formula	symmetry	case	theory	remark	bulk modulus [GPa]	experiment
AlPt2Cu5	C2/m	-	EAM (force field)	-	136	-
TaRu3	Pm-3m	with the lattice vectors of VRu3	DFT (PBEsol)	-	420	-
Ba5AuZn4	P4/mmm	-	r2SCAN meta-GGA	-	25	-
Na5LiSbAs	R3m	-	PET-OMat-S (machine-learned potential)	-	18	-
CoNiAl	P3m1	-	DFT (PBEsol)	-	162	-
MgSc2Rh	P4/mmm	-	HSE12s	-	75	-
Li2PtAl	F-43m	-	r2SCAN meta-GGA	-	90	-
RuAl2	Cmcm	-	r2SCAN meta-GGA	-	180	-
Sr2In2Se5	Ima2	-	SevenNet-0 (machine-learned potential)	-	36	-
CsKBi3	Fmmm	-	PET-MAD-S 1.6 (machine-learned potential)	doubtful: it relaxed to a cell whose proportions differ from the given one's by over 8%	10	-
BaPtTeS6	P312	-	MACE-MPA-0 (machine-learned potential)	-	38	-
Mn3FeCo4	Pmmm	-	MEAM (force field)	-	186	-
PdIn	C2/m	-	DFT (PBEsol)	-	125	-
Ru2Co3Ga	Cmmm	-	PET-OMat-S (machine-learned potential)	-	208	-
Al4PAs3	Amm2	-	GFN1-xTB (tight binding)	-	68	-
Pu	I4/mmm	-	DFT (PBEsol)	-	55	Pu (P21/m): bulk modulus 54 GPa (measurement temperature between 1 and 300 K)
Ti2Nb7	C2/m	pressurized to 2 GPa	r2SCAN meta-GGA	-	165	-
MnIr4Ge6	I-42m	-	DFT (PBEsol)	not the ground state	169	-
HfTi4C4P	I4/mmm	-	MACE-MPA-0 (machine-learned potential)	-	192	-
HgTe	Pnma	-	rev-vdW-DF2	-	21	HgTe (zincblende, F-43m): bulk modulus 43 GPa
In4BP5	I-4m2	-	MACE-MPA-0 (machine-learned potential)	-	77	-
V4GaC2As	P-6m2	-	PET-OMat-S (machine-learned potential)	-	173	-
WCr2PtC	P4/mmm	-	DFT (PBEsol)	-	276	-
In5Zn	Pmma	-	MACE-MPA-0 (machine-learned potential)	-	33	-
LiAlSnPbO6	R3	-	MACE-MPA-0 (machine-learned potential)	-	104	-
tin dioxide (SnO2)	I-42d	-	MACE-MPA-0 (machine-learned potential)	-	22	SnO2 (P42/mnm): bulk modulus 205 GPa
Hf2CrMn	Fm-3m	-	r2SCAN meta-GGA	-	133	-
Co3Mn2Al2Ni	P-4m2	-	PET-OMat-S (machine-learned potential)	-	188	-
V5C4N	R-3m	-	PET-OMat-S (machine-learned potential)	-	281	-
Ni2PbGa2	P63/mmc	-	MACE-MPA-0 (machine-learned potential)	-	78	-
Ni2AuAgPb4	P2/m	-	PET-OMat-S (machine-learned potential)	-	63	-
xenon (Xe)	P63/mmc	-	DFT-LDA	-	7	bulk modulus 4.3 GPa (hcp, high-pressure phase)